Calculated properties

Task: estimate the PW6B95-D3(BJ)//ωB97X-D3(BJ) result for an intermediate of the gas-phase ligand exchange Ni(CH2CHCH2)2 + SiH3N(CH3)2 → Ni(CH2CHCH2)(N(CH3)2) + SiH3CH2CHCH2 (singlet, with both the old and the new bonds) (remark: not checked against measurements).
Answer: ΔH_298 with respect to the isolated reactants 60.8 kJ/mol

Q: What does ωB97M-V//ωB97X-D3(BJ) give for the reactant complex of the gas-phase abstraction TaH3Cp2 + O → TaH2Cp2 + OH (triplet) (remark: not checked against measurements; strong spin-orbit coupling is left out)?
A: The ΔH_298 with respect to the isolated reactants is -19.1 kJ/mol.

Q: What does PBE0-D3(BJ)//ωB97X-D3(BJ) give for the product complex of the gas-phase abstraction Cu(acac)2 + NH2 → Cu(CH3C(O)CHC(CH2)O)(acac) + NH3 (triplet; acac: acetylacetonate) (remark: not checked against measurements)?
A: The ΔH_298 with respect to the isolated reactants is -86.3 kJ/mol.

Q: What does ωB97M-V//ωB97X-D3(BJ) give for the reactant-side complex (gas-phase oxidative addition, RhH(PF3)3 + NH3 → RhH2(NH2)(PF3)3) (singlet) (remark: not checked against measurements)?
A: The ΔH_298 with respect to the isolated reactants is -89.0 kJ/mol.

Task: estimate the ωB97M-V//ωB97X-D3(BJ) result for the reactant complex (RC) for the ligand-exchange reaction BBr2CH3 + Al(CH3)3 → BBr(CH3)2 + Al(CH3)2Br in the gas phase (singlet) (remark: not checked against measurements).
Answer: ΔH_298 with respect to the isolated reactants -34.9 kJ/mol

Q: What does PBE0-D3(BJ)//ωB97X-D3(BJ) give for the reactant complex (RC) for the ligand-exchange reaction Ti(CH3)Cl3 + AlH(CH3)2 → TiHCl3 + Al(CH3)3 in the gas phase (singlet) (remark: not checked against measurements)?
A: The ΔH_298 with respect to the isolated reactants is -94.6 kJ/mol.

Q: What does PBE0-D3(BJ)//ωB97X-D3(BJ) give for the reactant complex of the gas-phase ligand exchange Rh(MeCp)(chd) + Al(CH3)3 → Rh(CH3)(chd) + Al(MeCp)(CH3)2 (singlet; chd: 1,3-cyclohexadiene) (remark: not checked against measurements)?
A: The ΔH_298 with respect to the isolated reactants is -26.7 kJ/mol.

Task: estimate the r²SCAN-D4//ωB97X-D3(BJ) result for the reactant complex of the gas-phase abstraction Al(CH3CH(CH3)O)(CH3)2 + Br → Al(CH3CH(CH3)O)(CH2)(CH3) + HBr (doublet) (remark: not checked against measurements).
Answer: ΔH_298 with respect to the isolated reactants -153.1 kJ/mol

Task: estimate the PW6B95-D3(BJ)//ωB97X-D3(BJ) result for the product-side complex in the gas-phase protolytic ligand exchange InF2I + HI → InFI2 + HF (singlet) (remark: not checked against measurements).
Answer: ΔH_298 with respect to the isolated reactants -138.5 kJ/mol

Q: What does PW6B95-D3(BJ)//ωB97X-D3(BJ) give for the TaH4F···SiH3F product complex formed by gas-phase ligand exchange between TaH3F2 and SiH4 (singlet) (remark: not checked against measurements)?
A: The ΔH_298 with respect to the isolated reactants is 28.3 kJ/mol.

Q: What does ωB97M-V//ωB97X-D3(BJ) give for the Ir(CH3)F5···In(CH3)2F product complex formed by gas-phase ligand exchange between IrF6 and In(CH3)3 (quartet) (remark: not checked against measurements; strong spin-orbit coupling is left out)?
A: The ΔH_298 with respect to the isolated reactants is -349.9 kJ/mol.

Q: What does PW6B95-D3(BJ)//ωB97X-D3(BJ) give for the reactant complex (RC) for the ligand-exchange reaction TiH3F + AlH3 → TiH4 + AlH2F in the gas phase (singlet) (remark: not checked against measurements)?
A: The ΔH_298 with respect to the isolated reactants is -154.3 kJ/mol.

Q: What does PBE0-D3(BJ)//ωB97X-D3(BJ) give for the reactant complex (RC) for the ligand-exchange reaction GaH2F + AlH3 → GaH3 + AlH2F in the gas phase (singlet) (remark: not checked against measurements)?
A: The ΔH_298 with respect to the isolated reactants is -111.4 kJ/mol.

Task: estimate the ωB97M-V//ωB97X-D3(BJ) result for the reactant-side complex (gas-phase oxidative addition, CuI + N2H4 → Cu(NH2)2I) (singlet) (remark: not checked against measurements).
Answer: ΔH_298 with respect to the isolated reactants -144.1 kJ/mol

Task: estimate the PW6B95-D3(BJ)//ωB97X-D3(BJ) result for the reactant complex of the gas-phase reaction MoOCl4 + Si(OH)3(Si(OH)3) → MoO(Si(OH)3)Cl3 + SiCl(OH)3 (singlet; second reactant: a molecular model of an oxygen vacancy, which is an Si-Si bond; surface modeled: silica) (remark: not checked against measurements).
Answer: ΔH_298 with respect to the isolated reactants -73.9 kJ/mol

Task: estimate the r²SCAN-D4//ωB97X-D3(BJ) result for the reactant complex (RC) for the ligand-exchange reaction WH3F3 + AlH3 → WH4F2 + AlH2F in the gas phase (singlet) (remark: not checked against measurements).
Answer: ΔH_298 with respect to the isolated reactants -114.8 kJ/mol

Q: What does r²SCAN-D4//ωB97X-D3(BJ) give for the reactant complex (RC) for HfF4 + (CH3)3CNH2 → Hf((CH3)3CNH)F3 + HF (protolysis, gas phase) (singlet) (remark: not checked against measurements)?
A: The ΔH_298 with respect to the isolated reactants is -109.4 kJ/mol.

Q: What does PBE0-D3(BJ)//ωB97X-D3(BJ) give for the reactant complex of the gas-phase protolysis Cu(iPr-amd) + H2O2 → Cu(OOH) + HiPr-amd (singlet; HiPr-amd: N,N'-diisopropylacetamidine, iPr-amd: N,N'-diisopropylacetamidinate) (remark: not checked against measurements)?
A: The ΔH_298 with respect to the isolated reactants is -101.9 kJ/mol.

Task: estimate the ωB97M-V//ωB97X-D3(BJ) result for the product complex of the gas-phase ligand exchange MoO2(acac)2 + AlCl3 → MoO2(acac)Cl + Al(acac)Cl2 (singlet; acac: acetylacetonate) (remark: not checked against measurements).
Answer: ΔH_298 with respect to the isolated reactants -189.6 kJ/mol

Task: estimate the PW6B95-D3(BJ)//ωB97X-D3(BJ) result for the reactant complex (RC) for the ligand-exchange reaction ScCl3 + GeH4 → ScHCl2 + GeH3Cl in the gas phase (singlet) (remark: not checked against measurements).
Answer: ΔH_298 with respect to the isolated reactants -41.5 kJ/mol

Q: What does ωB97M-V//ωB97X-D3(BJ) give for the reactant complex of the gas-phase oxygen transfer Cu(acac) + N2O → CuO(acac) + N2 (singlet; acac: acetylacetonate) (remark: not checked against measurements)?
A: The ΔH_298 with respect to the isolated reactants is -54.2 kJ/mol.

Q: What does ωB97M-V//ωB97X-D3(BJ) give for the product complex of the gas-phase abstraction Ti(N(CH3)2)2Cl2 + NH2 → Ti(CH3NCH2)(N(CH3)2)Cl2 + NH3 (doublet) (remark: not checked against measurements)?
A: The ΔH_298 with respect to the isolated reactants is -186.5 kJ/mol.

Task: estimate the ωB97M-V//ωB97X-D3(BJ) result for the product complex of the gas-phase protolysis MnCp2 + PH3 → Mn(PH2)Cp + CpH (sextet) (remark: not checked against measurements; a ground state's spin is unsure).
Answer: ΔH_298 with respect to the isolated reactants 40.7 kJ/mol

Task: estimate the r²SCAN-D4//ωB97X-D3(BJ) result for the gas-phase adduct of Ir(OH)2F4 with H2O preceding protonolysis to Ir(OH)3F3 and HF (quartet) (remark: not checked against measurements; strong spin-orbit coupling is left out).
Answer: ΔH_298 with respect to the isolated reactants -56.4 kJ/mol